Calculated properties

interstitial nitrogen just below the silicon-terminated (101̄2) surface of NbSi₂, 1.0 N nm⁻², minimum-energy subsurface site no deeper than 2.15 Å
functional: rev-vdW-DF2
height of N above the clean surface's top atoms: -1.36 Å
distance from N to the nearest Si: 1.74 Å
distance from N to the nearest Nb: 2.18 Å
Bader charge of N: -2.06 e

atomic N on the Si/Ti-terminated C54-TiSi2(131) surface, axes a < b < c, the most weakly bound atom of an adsorbed layer of 5.4 N atoms/nm² (4 per cell), with the others left on the surface, most stable site
functional: rev-vdW-DF2
height of N above the clean surface's top atoms: 0.90 Å
distance from N to the nearest Si: 1.72 Å
distance from N to the nearest Ti: 1.95 Å
distance from N to the nearest other N of the layer: 3.06 Å
Bader charge of N: -1.65 e

adsorbed N atom on the Mo(111) surface, most favorable site of the most weakly adsorbed atom at a surface coverage of 5.8 N atoms per nm² (3 per supercell), the rest left on the surface
functional: rev-vdW-DF2
height of N above the clean surface's top atoms: 0.38 Å
distance from N to the nearest Mo: 1.96 Å
distance from N to the nearest other N of the layer: 4.45 Å
Bader charge of N: -1.28 e